Computed values

Formula; System; Theory; Remark; Result
adsorbate-free Cu(111); Cl atom (bonded to 3 Cu of the surface) of the adsorbed product of the step MoOCl4 → MoOCl3* + Cl*, coverage 1.14 per nm²; PBEsol ΔSCF on r2SCAN+rVV10 geometries; "its lab check passed, but had no case like this; may be in another magnetic state; the product may have lower forms"; core-level Cl 2p3/2 binding energy (from the Fermi level, calibrated to one measured line) 198.32 eV
amorphous indium gallium zinc oxide (In:Ga:Zn = 4:1:1 in atomic ratio) with interstitial oxygen; at a site where it rests at charge 0 as a peroxide ion, with O bonded to Zn at 2.01 Å, In at 2.21 Å, In at 2.65 Å, and O bonded to In at 2.20 Å, In at 2.26 Å; HISS; "a learned potential made the glass; not checked against measurements, and a related check on crystals missed; one site in one model; includes a lasting rearrangement of the glass"; "transition level below conduction band (0/-2) 0.70 eV; transition level above valence band (0/-2) 2.51 eV"
t-HfO2 (space group P42/nmc) co-doped with 12.5% Al and 6.25% Ce on cation sites plus 3.12% compensating V_O per O site; stress-free, one quasi-random Hf26Al4Ce2O62 cell; HSE06 on r2SCAN+rVV10 geometries; "not checked against measurements; the tetragonal cell is distorted, and is tetragonal only on average"; "highest filled level relative to the polar Pca21 phase's (aligned at the anions) -0.05 eV; lowest empty level relative to the polar Pca21 phase's (aligned at the anions) 0.36 eV"
a-SiO2 with a surface OH coverage of 4.1 per nm²; "reaction O-H* + MoO2Cl2 → O-MoO2Cl* + HCl at a full inhibitor layer of butylphosphonic acid (bound by BuPO3H2 + OH* → PC4H10O3* + H2O; 3.4 per nm²), 1.45 nm² cell, gas at 10 Pa"; transition-state theory on ωB97M-V//r2SCAN+rVV10; "not checked against measurements; an unconfirmed saddle; one patch of a glass that a learned potential made; the separated products may be too high; the slab has a lower form; with estimated vibrations"; "log10 of the net rate per site in s⁻¹, ignoring competing reactions (250 °C) -11.3; log10 of the net rate per site in s⁻¹, ignoring competing reactions (400 °C) -8.9; log10 of the net rate per site in s⁻¹, ignoring competing reactions (550 °C) -7.3"